DFT results

| crystal | symmetry | system | measured | theory | remark | result |
|---|---|---|---|---|---|---|
| δ-gallium selenide | P6_3mc, No. 186 | 2D slab, 4 layers | GaSe (phase not stated): ionisation energy = 5.4 eV | HSE06@PBE | - | ionization energy 5.60 eV |
| ordered CoSi0.5Ge0.5 | P2_1, No. 4 | - | - | DFT (PBE) | - | Γ-point frequency of the computational cell's topmost phonon branch 396.6 cm-1; mixing energy relative to CoSi and CoGe in the P213 structure 25.44 meV/atom |
| GaIn2Sb3Te9 | - | 2D slab | - | PBE0@PBE | doubtful | ionization energy 5.21 eV |
| HgZnSeTe | R3m | In substituting for Zn, 1 in 7 | - | PW91 | doubtful: the moment doesn't fit the electron count, so bands are partly filled on this k-mesh | net spin magnetic moment per cell 0.579 μB; largest local spin magnetic moment μ_spin 0.146 μB |